[RPBE//r2SCAN+rVV10] TiN(100) clean surface, reaction GaEt3 → GaEt2* + Et* (dissociative adsorption), 1.16 nm² supercell (remark: r2SCAN+rVV10 missed its lab check on barriers; a structure isn't fully relaxed; its electronic state is in doubt): activation barrier from the adsorbed state = 0.77 eV, ΔE‡ measured from the infinitely separated reactants = 1.22 eV, reverse reaction barrier = 0.01 eV, overall barrier height, largest energy difference between any state and a later, higher one = 1.22 eV
[ωB97M-V//r2SCAN+rVV10] clean w-ZnO(10-10), reaction AlMe3 → AlMe2* + Me* (dissociative adsorption), 1.34 nm² supercell (remark: r2SCAN+rVV10 missed its lab check on barriers): activation barrier from the adsorbed state = 1.42 eV, ΔE‡ measured from the infinitely separated reactants = -1.07 eV, reverse reaction barrier = 0.10 eV, overall barrier height, largest energy difference between any state and a later, higher one = 1.42 eV
[HSE06-D3(BJ)//r2SCAN+rVV10 with a ωB97M-V cluster correction] (0001) face of alpha-quartz SiO2 bearing 9.7 fluorine atoms per square nanometer, etch step (*O)2SiF2 + H(g) → (*O)SiHF2 + *O• (H• breaking the Si-O back bond, from the Si side), cell area 1.44 nm² (remark: r2SCAN+rVV10 missed its lab check on barriers; a lower path may exist; semilocal DFT tends to lower or remove radicals' barriers): energy barrier from the adsorbed reactants to the transition state = 2.56 eV, transition-state energy minus the sum of the isolated reactant energies = 2.57 eV, activation energy of the reverse reaction = 0.63 eV, ΔE‡_overall (maximum of Ej − Ei with state j after state i) = 2.57 eV
[RPBE//r2SCAN+rVV10] clean Si(111)-2×2 adatom surface, reaction Si3H8(g) → Si3H7* + H* (dissociative adsorption; Si3H7 goes to the Si rest atom and H to the Si adatom) at an adatom and the nearest rest atom (bare Si and bare Si), 1.54 nm² supercell (remark: r2SCAN+rVV10 missed its lab check on barriers; a lower path may exist): activation barrier from the adsorbed state = 0.77 eV, ΔE‡ measured from the infinitely separated reactants = 1.02 eV, reverse reaction barrier = 2.20 eV, overall barrier height, largest energy difference between any state and a later, higher one = 1.02 eV
[r2SCAN+rVV10] β-Si3N4(0001) with 6.0 × 10¹⁴ OH/cm² and 6.0 × 10¹⁴ NH/cm², etch step (*N)2(*NH)SiF + HF(g) → (*N)(*NH)SiF2 + *NH (HF breaking the Si-N back bond (to *N), with a neighbouring group of the surface as the proton's relay), cell area 1.50 nm² (remark: this method missed its lab check on barriers; a higher saddle may lie on the way; a lower path may exist; the surface is metastable, as it has a lower form): energy barrier from the adsorbed reactants to the transition state = 2.17 eV, transition-state energy minus the sum of the isolated reactant energies = 1.55 eV, activation energy of the reverse reaction = 1.45 eV
[HSE06-D3(BJ)//r2SCAN+rVV10 with a ωB97M-V cluster correction] H-covered Ge(111), reaction Si2Cl6(g) + H* → SiCl3* + SiHCl3(g) (exchange with a surface group; the two bonds swap partners) at a surface Ge atom, 1.25 nm² cell (remark: not checked against measurements): activation barrier from the adsorbed state = 2.15 eV, ΔE‡ measured from the infinitely separated reactants = 1.68 eV, Eb,rev referenced to the adsorbed products = 2.92 eV, overall reaction barrier, maximum energy rise from any state to a subsequent state, including product desorption = 2.15 eV
[r2SCAN+rVV10] bare GaSb(110), etch step *SbH2 + *SbH → *Sb + SbH3(g) (SbH3 forming from SbH2 and a neighbouring SbH; once the site has reacted with 3 HCl), 1.58 nm² cell (remark: not checked against measurements; the initial surface may have a lower form; the path doesn't form the gaseous product): E_act = 1.48 eV
[HSE06-D3(BJ)//r2SCAN+rVV10] CuCl2(001), ligand transfer Cl* + Sn(acac)2 → acac* + SnCl(acac), which hands acac to a top Cu atom (originally bonded to 4 Cl), 1.67 nm² cell (remark: r2SCAN+rVV10 missed its lab check on barriers; a lower magnetic state may exist; a lower path may exist; a spin crossing wasn't calculated; its electronic state is in doubt; no saddle was found; the gas is oxidised by the surface as it binds; the product has a lower form): intrinsic activation energy (relative to the adsorbed reactant) = 4.10 eV